Calculated properties

According to DFT (r2SCAN), the (110) surface of beta-Hf (remark: perhaps lowered by a distortion) has a surface formation energy of 1.81 J m-2. At the hybrid DFT (HSE06) level, Sr2Al2S5 in P41212 shows a calculated minimum direct energy gap of 4.52 eV, a calculated band-gap energy (incl. SOC) of 4.42 eV, a density of 2.75 g/cm^3 and an energy above the convex hull of competing phases of 57 meV per atom. At the DFT (r2SCAN) level, WTiHf3C4 in Cm, monoclinic shows a magnetic moment per atom of 0.00 Bohr magnetons per atom. At the DFT (r2SCAN) level, Sn9Cd11Li18SbHS39 in P1, triclinic shows a formation energy of -0.95 eV/atom. According to hybrid DFT (HSE06), GeSi7 in P63mc has a calculated bandgap energy of 0.78 eV. At the DFT-LDA level, the (0001) surface of Zr3Y6N8F2 in R-3m, rhombohedral shows a surface formation energy of 0.16 J m-2. According to DFT (r2SCAN), InGaW6Te6 in Pm has a density of 9.27 g/cm^3, an energy above the convex hull of competing phases of 129 meV per atom and an E_coh per atom of 4.82 eV/atom. At the DFT (r2SCAN) level, Al6Mo3Si4 in P6_3/mmc, hexagonal shows a density of 4.64 g/cm^3, an energy above the convex hull of competing phases of 158 meV per atom, an E_coh per atom of 4.58 eV/atom and a N(E_F) of 0.27 per eV per atom.